DFT results

Task: estimate the r2SCAN result for the (100) surface of CaMn2NP (space group Cmcm) (5.3 Å film).
Answer: magnetization M 1.3 μB per atom

Q: What does HSE06 give for the (110) surface of RhCo2Ni (space group P4mm) (3.6 Å film)?
A: The magnetization M is 1.6 μB per atom.

Task: estimate the HSE06 result for CoAg2Cu3 (space group P-3m1) (remark: doubtful: the cells may be in different spin or electronic states, so their differences needn't come from the stated change).
Answer: magnetization M 0.3 μB per atom

Task: estimate the PBEsol result for a (100) film of Pd7Ni5 (about 11 Å thick).
Answer: magnetization M 0.5 μB per atom

Q: What does r2SCAN give for VIrCoAl (space group F-43m)?
A: The magnetization M is 0.5 μB per atom.

Q: What does HSE06 give for Sr2FeO3 (space group Immm)?
A: The magnetization M is 0.7 μB per atom.

Task: estimate the vdW-DF result for Ba3FeSb2O6 (space group P-3m1) (remark: not the ground state).
Answer: magnetization M 0.3 μB per atom

Task: estimate the rMS-RPBEl result for Sr2IrGaO6 (space group C2/m).
Answer: magnetization M 0.2 μB per atom

Q: What does PBEsol give for a film with its surfaces parallel to the (010) planes of IrNiO4 (film thickness ca. 12 Å, Miller indices {110} in the underlying tetragonal lattice, C substitution at the outermost O positions)?
A: The magnetization M is 0.1 μB per atom.

Q: What does vdW-DF-C09 give for FePd3Cu (space group Cmcm)?
A: The magnetization M is 0.8 μB per atom.

Q: What does HSE06 give for a film with its surfaces parallel to the (100) planes of Co3PtNi2 (ca. 11 Å thick, in the ordered crystal's own setting, outermost Ni sites occupied by Pd) (remark: doubtful: the cells may be in different spin or electronic states, so their differences needn't come from the stated change)?
A: The magnetization M is 1.3 μB per atom.

Task: estimate the PBEsol result for the (100) surface of EuRhSi3 (space group I4mm) (6.2 Å film).
Answer: magnetization M 1.4 μB per atom

Task: estimate the r2SCAN result for Zr4Fe2As3 (space group Amm2).
Answer: magnetization M 0.5 μB per atom

Task: estimate the HISS result for a (100) film of IrNi4 (about 8 Å thick ({310} on the underlying cubic axes)).
Answer: magnetization M 1.0 μB per atom

Q: What does PBEsol give for the (10-10) surface of LiTiTe2 (space group P-3m1) (10.1 Å film)?
A: The magnetization M is 0.1 μB per atom.

Task: estimate the HISS result for the (100) surface of double perovskite Sr2CuOsO6 (5.3 Å slab).
Answer: magnetization M 0.1 μB per atom